When a single W adatom on Cu(100) under 3% of biaxial tension is calculated with transition-state theory on RPBE with r2SCAN+rVV10's prefactor (remark: not checked against measurements; the adatom is metastable, as it's lower once it enters or rearranges the surface; functionals disagree on its spin), the rate per path of hopping in the easiest direction (25 °C) is 3.1 s⁻¹, the rate per path of hopping in the easiest direction (100 °C) is 750 s⁻¹, the rate per path of hopping in the easiest direction (250 °C) is 390000 s⁻¹ and the rate per path of hopping in the easiest direction (400 °C) is 1.3e+07 s⁻¹. We ran PBE0-D3(BJ)//ωB97X-D3(BJ) on the gas-phase ion-pair formation e⁻ + GaEtCl2 → GaEtCl⁺ + Cl⁻ + e⁻ (remark: not checked against measurements) and found that its thermochemical threshold energy at 0 K is 7.65 eV. We ran ωB97M-V/C-PCM//B3LYP-D4 on the wet chemical oxidation of the Si-Ge bond in SiGe (cluster model SiHF2-GeH3) by HO2⁻ in water (3 further explicit waters, etchant at 1 mol/L, multistep oxidation) (remark: this method missed its lab check) and found that its Gibbs energy of the reactant complex relative to the separated reactants (25 °C) is 16.9 kJ/mol, its Gibbs energy of the intermediate relative to the separated reactants (adduct, 25 °C) is -62.6 kJ/mol, its Gibbs energy of the second transition state relative to the separated reactants (Ge-O forms, Si-Ge breaks, O-O breaks and H transfer, 25 °C) is -24.2 kJ/mol and its Gibbs energy of the product complex relative to the separated reactants (25 °C) is -526.6 kJ/mol. When missing O atom near the interface of amorphous HfO2 with amorphous InGa3Zn2O8 (6.3 Å into the amorphous InGa3Zn2O8 from interface 2, total charge +2, reaction: H in the O vacancy + H on a nearby anion → the vacancy + H2) is calculated with r2SCAN + transition-state theory with a kT/h prefactor (remark: one path at one site in one model; may include a change elsewhere in the stack; not checked against measurements), the log10 of the zero-point-corrected forward rate per second (at 125 °C) is -14.9, the log10 of the zero-point-corrected forward rate per second (at 400 °C) is -3.3, the log10 of the zero-point-corrected reverse rate per second (at 125 °C) is 9.2 and the log10 of the zero-point-corrected reverse rate per second (at 400 °C) is 10.9. We ran r2SCAN+rVV10 on the etch step (*NH)2(*O)Si(OH) + HF(g) → (*NH)2SiF(OH) + *OH (HF breaking the Si-O back bond, with a neighbouring group of the surface as the proton's relay) on amorphous Si2N2O with 1.7 × 10¹⁴ NH2/cm², 3.4 × 10¹⁴ OH/cm² and 3.4 × 10¹⁴ NH/cm² (at the Si that starts bonded to O at 1.62, O at 1.66, N at 1.70 and N at 1.73 Å, whose 1.66 Å bond breaks, 1.18 nm² cell) (remark: its edge-sharing tetrahedra may be unusually reactive; one patch of a glass that a learned potential made; one site of one small amorphous model; the surface is metastable, as it has a lower form) and found that its length of the new Si-F bond in the product is 1.60 Å, its length of the new N-H bond in the product is 1.02 Å and its length of the new O-H bond in the product is 0.97 Å. When HfCl4 adsorbed on a full inhibitor layer of benzotriazole (bound by benzotriazole → C6H5N3*; 1.9 per nm²) on Ru (0001), bare (1.57 nm² cell, gas at 10 Pa) is calculated with transition-state theory on rev-vdW-DF2//r2SCAN+rVV10 (remark: not checked against measurements; with estimated vibrations), the log10 of the equilibrium fractional coverage by the intact molecule, ignoring reactions (250 °C) is 0.0. We ran transition-state theory on rev-vdW-DF2//r2SCAN+rVV10 (no better than guessing on published processes) on the initial uptake of (cyclopentadienyl)tris(dimethylamido)hafnium after the inhibitor acetylacetone (enol) (100 Pa; a layer with a one-molecule gap in each cell wherever it stays) on clean tungsten (110) versus OH-terminated amorphous SiO2 (4.1 OH/nm²) (precursor at 10 Pa) (remark: this method missed its lab check on sticking probabilities; first steps on ideal surfaces, not a film's selectivity; one patch of a glass that a learned potential made; the limits are for a further step that takes 1 s or no time; the slab has a lower form; this approach missed its lab check on selectivity; uptake on W(110) may be too high) and found that its lower limit of log10 of the uptake rate on W(110) over that on SiO2 (150 °C) is -1.1 and its upper limit of log10 of the uptake rate on W(110) over that on SiO2 (150 °C) is 0.0. When a surface O atom (bonded to Si, and to Si of the adsorbate; 0.4 Å below the adsorbate-free surface's top heavy atom) beside reacted SiH4 (split into SiH3 (on O) and H (on Si)) on dehydrated a-SiO2 surface carrying free OH groups (1.4 per nm²) alongside strained, exposed Si atoms (coverage 0.69 per nm²) is calculated with HSE06 ΔSCF on r2SCAN+rVV10 geometries (remark: its lab check passed, but had no case like this; one small patch, and a learned potential made the glass; the surface is metastable, as it has a lower form; other products may be lower), the core-level O 1s binding energy (from the vacuum level of the adsorbate-free surface, calibrated to one measured line) is 538.21 eV and the core-level O 1s binding-energy shift (relative to the substrate's own line) is 0.06 eV. We ran RPBE on rescaled r2SCAN geometries on a suspended 0.61 nm diameter [2-1-10]-oriented nanowire of NTa (P-6m2) (8 atoms per repeat, as Ta4N4, 300 K, current along the wire) (remark: not checked against measurements) and found that its ballistic conductance is 3.00 G₀, its ballistic conductance per cross-sectional area is 0.777 ×10¹⁵ S/m², its ratio to the bulk's ballistic conductance per area is 18.8, its ratio to the bulk's conductivity (at the same constant relaxation time) is 20.3 and its share of the ballistic conductance in the better-conducting spin channel is 50 %. We ran ωB97X-D3(BJ) on gaseous TiCl(NMe2)2 (name: chlorobis(dimethylamido)titanium) and found that its Ti-Cl distance is 2.265 Å, its Ti-N distance (center to ligand) is 1.888 Å, its Cl-Ti-N angle is 120 degrees and its N-Ti-N angle is 121 degrees. When Ir(111) with adsorbed CCHCH(C)O is calculated with rev-vdW-DF2, the shortest bond from adsorbate C to surface Ir is 1.98 Å, the shortest bond from adsorbate O to surface Ir is 2.06 Å, the longest C-C bond length within the adsorbate is 1.56 Å, the longest C-H bond length within the adsorbate is 1.11 Å and the C-O bond length within the adsorbate is 1.41 Å. We ran r2SCAN on a substitutional Y impurity at the Ti site in anatase O2Ti (I41/amd) (in its lowest form at each charge) (remark: not checked against measurements) and found that its lowest principal value of the elastic dipole (positive if it expands the crystal) (charge -1, Fermi level at the valence band top) is 16.9 eV, its middle principal value of the elastic dipole (positive if it expands the crystal) (charge -1, Fermi level at the valence band top) is 20.7 eV and its highest principal value of the elastic dipole (positive if it expands the crystal) (charge -1, Fermi level at the valence band top) is 20.7 eV. When the gas-phase dissociative electron attachment e⁻ + InCl(NMe3) → In(NMe3)⁻ + Cl is calculated with CCSD(T)//ωB97X-D3(BJ) (remark: not checked against measurements), the thermochemical threshold energy at 0 K is 4.52 eV. We ran r2SCAN+rVV10 on Hf0.5Zr0.5O2:Mg (Pca2₁, 3.12% cation-site substitution, 1.56% of O sites vacant for charge balance) ((111) film at -1% biaxial strain, one quasi-random Zr16Hf15MgO63 cell, uniform polarization reversal through the tetragonal structure) (remark: not checked against measurements) and found that its switching barrier is 51.3 meV per formula unit, its energy of the reversed state relative to the start, with the dopants left in place is 12.4 meV per formula unit, its spontaneous polarization (half the charge switched along c) is 51.3 μC/cm² and its spontaneous polarization (normal to the film) is 30.2 μC/cm². When the aqueous cleavage of the Si-C bond of Si(OH)3-CH2OH (a cluster model of a low-k film, as made or after a plasma) by water (3 further explicit waters, in pure water, associative path) is calculated with DLPNO-CCSD(T)/CBS//B3LYP-D4 plus ωB97M-V/SMD solvation (remark: this method missed its lab check), the Gibbs energy of the reactant complex relative to the separated reactants (25 °C) is 13.2 kJ/mol, the Gibbs energy of the intermediate relative to the separated reactants (adduct, 25 °C) is 95.1 kJ/mol, the Gibbs energy of the second transition state relative to the separated reactants (Si-C breaks and H transfer, 25 °C) is 176.4 kJ/mol and the Gibbs energy of the product complex relative to the separated reactants (25 °C) is -102.6 kJ/mol. We ran BEEF-vdW on rescaled rev-vdW-DF2 geometries on Ga substituting for one Mo atom at a depth of 1.1 Å in Si-terminated tetragonal MoSi2(112) (Ga relaxes off the site) (remark: the same calculation in rev-vdW-DF2 missed its lab check on pure metals) and found that its substitution energy (Ga taken from gaseous GaH3 minus 3/2 H2, Mo returned to solid Mo) is 1.28 eV and its segregation energy (from the like site 5.0 Å deep, negative if this site is favored) is -1.15 eV. We ran optB88-vdW//rev-vdW-DF2 on the reaction CHC* → C2* + H* on Si-terminated C54-TiSi2(111) (remark: not checked against measurements) and found that its reaction energy (each species adsorbed separately) is 0.41 eV. We ran rev-vdW-DF2 on r2SCAN+rVV10 geometries on lone Mo atom on a substrate-free pristine 1H-MoSe2 single layer (remark: not checked against measurements; assumes that the spin changes freely; a lower state that displaces an atom of the sheet isn't counted) and found that its barrier to pass through the sheet from its deepest site is 1.30 eV. When an O atom (bonded to 1 In, 2 Ga and 1 Zn; to 1 In, 1 Ga and 1 Zn without the defect; 3.43 Å from the defect) at an O vacancy (charge +2; the missing O was bonded to 3 In; nearest metals In at 2.2 Å, In at 2.3 Å, In at 2.4 Å, Zn at 2.8 Å and Ga at 3.4 Å) in a-InGaZnO4 (cooling rate 3 K/ps) is calculated with LAK on r2SCAN geometries (remark: such values missed their lab check; a learned potential made the glass; includes a lasting rearrangement of the glass), the quadrupole coupling C_Q of ¹⁷O is 2.96 MHz. We ran r2SCAN+rVV10 on pseudomorphic Ag on monolayer WS2 (3 monolayers) and found that its work function is 3.87 eV, its shortest distance from the first layer to substrate S is 2.56 Å, its Bader charge per atom of the first layer is 0.05 e, its magnitude of the top layer's Hirshfeld spin moment per atom is 0.00 μB and its top layer's d-band centre relative to the Fermi level is -4.34 eV. We ran PBEsol on layered hexagonal (held flat) ZnO (clamped to the wurtzite phase's (0001) plane at -1% biaxial strain) (remark: not checked against measurements) and found that its energy relative to the wurtzite film is 302.7 meV per formula unit. We ran a collision-limit estimate on ωB97M-V//PBE0-D3(BJ) on the gas-phase reaction WCl5(NCMe) → WCl5 + MeCN (NCMe: acetonitrile) (remark: not checked against measurements; spin-orbit coupling is treated only roughly) and found that its log10 of an upper bound on the high-pressure rate constant in s⁻¹ (200 °C) is 8.8, its log10 of an upper bound on the high-pressure rate constant in s⁻¹ (300 °C) is 10.2 and its log10 of an upper bound on the high-pressure rate constant in s⁻¹ (400 °C) is 11.1. When Cl(ads) on Mo(110) predosed with Cl to 8.9 atoms per nm² (1.12 nm² cell) is calculated with rev-vdW-DF2, the net Bader charge on the adsorbate is -0.55 e, the work function change on adsorption is -0.07 eV and the highest harmonic wavenumber of the adsorbate is 241 cm-1. We ran PBE0-D3(BJ)//ωB97X-D3(BJ) on the gas-phase dissociation Co(allyl)(CO)3 → Co(CO)3 + allyl (remark: not checked against measurements; the double hybrid and the other functionals disagree) and found that its bond dissociation energy at 0 K is 2.06 eV. We ran DLPNO-CCSD(T)/CBS//B3LYP-D4 plus ωB97M-V/SMD solvation on the aqueous cleavage of the Si-Sn bond of SiH2(OH)-SnH3 (a cluster model of SiGeSn) by HF (3 further explicit waters, etchant at 1 mol/L, associative path) (remark: this method missed its lab check; in ωB97M-V/SMD it lies below a neighboring minimum, so is no barrier from that side) and found that its Gibbs energy of the first transition state relative to the separated reactants (Si-F forms and 2 H transfers, 25 °C) is 69.1 kJ/mol and its Gibbs energy of the second transition state relative to the separated reactants (2 H transfers, 25 °C) is 66.8 kJ/mol. We ran r2SCAN-D4//ωB97X-D3(BJ) on the gas-phase dissociation Mo(NtBu)(NH2)2 → Mo(NH2)2 + NtBu (remark: not checked against measurements; a ground state's spin is unsure) and found that its bond dissociation energy at 0 K is 4.29 eV. We ran r2SCAN+rVV10//rev-vdW-DF2 on hydrogen loss from adsorbed HCN (HCN* → CN* + H*) on the Ni/Si-terminated NiSi(010) slab with bulk axes b < a < c (remark: not checked against measurements) and found that its reaction energy (each species adsorbed separately) is 0.10 eV. When Ir(111) under a methylated silica monolayer that faces it with 2 metal-bound oxygens and 2 hydroxyl groups per Si8O12 cell (a model of a low-k dielectric) is calculated with RPA (remark: not checked against measurements; an idealized interface; sensitive to the k-points), the energy gained as the hydroxylated monolayer bonds to the metal and releases H2 (positive if favorable) is 0.038 J/m². We ran PBE0-D3(BJ)//ωB97X-D3(BJ) on the gas-phase ion-pair formation e⁻ + nacnac → CH3NCCHC(CH3)NCH3⁺ + CH3⁻ + e⁻ (parent molecule: the neutral radical of the N,N'-dimethyl-2,4-pentanediiminato ligand) (remark: not checked against measurements) and found that its thermochemical threshold energy at 0 K is 9.07 eV. When C at an interstitial site in ScSi (Cmcm) is calculated with PBEsol (remark: not checked against measurements), the formation energy relative to that of C's most stable site (extreme Sc-rich limit, where a native defect costs no energy) is 1.38 eV, the formation energy relative to that of C's most stable site (extreme Si-rich limit, where a native defect costs no energy) is 0.00 eV and the formation energy relative to that of C's most stable site (chemical potentials midway between their two extremes) is 0.00 eV. When polar orthorhombic (Pca21) Hf0.5Zr0.5O2 with Ga on 6.25% of the cation sites and compensating vacancies on 1.56% of the O sites ((001) film at -3% biaxial strain, one quasi-random Hf15Zr15Ga2O63 cell, uniform polarization reversal through the tetragonal structure) is calculated with HSE06 on r2SCAN+rVV10 geometries (remark: not checked against measurements), the switching barrier is 64.3 meV per formula unit. When Ga-doped rutile TiO2 with 2 Ga replacing Ti and 1 O vacancy per 8 formula units (lowest arrangement found, (101) film clamped to the lattice of IrO2, space group P1, the ideal rutile cell's axes, single domain at 0 K and fixed strain) is calculated with LDA (remark: the same calculation in r2SCAN+rVV10 missed its lab check; for one orientation of the dopants; r2SCAN+rVV10 missed a lab check of how strain shifts anatase's soft mode; undoped rutile TiO2 comes out much too soft), the polarization induced by 1 MV/cm (normal to the film, in the softer sense) is 6.92 μC/cm² and the energy density stored at 1 MV/cm (normal to the film, in the softer sense) is 3.47 J/cm³.